Simulation summary

Calculations on the point defect V_Y[0] in MgPt₂Y in Fm-3m (32-atom simulation cell, with respect to the elemental phases) with r2SCAN+D3(BJ)+SOC (remark: doubtful: it includes the strain energy of another functional's geometry) yield an E_form of 4.11 eV.

With DFT (r2SCAN), we obtain for the point defect V_Na[0] in Ba₃Bi₂Na₃P in P31m (27-atom simulation cell, with respect to the elemental phases) an E_form of 1.38 eV.

Calculations on the point defect Hᵢ[0] in Nb₃Pd in Pm-3n (32-atom host supercell, Nb-rich regime) with r2SCAN+SOC (remark: doubtful: it includes the strain energy of another functional's geometry) yield an E_form of -0.08 eV.

With SevenNet-l3i5 (machine-learned potential), we obtain for the point defect V_Sc[0] in MgOSc₃ in Pm-3m (40-atom simulation cell, with respect to the elemental phases) an E_form of 1.77 eV.